gaseous InMe2(NiPr2), name: (diisopropylamido)dimethylindium / ωB97X-D3(BJ) / zero-point energy: 7.268 eV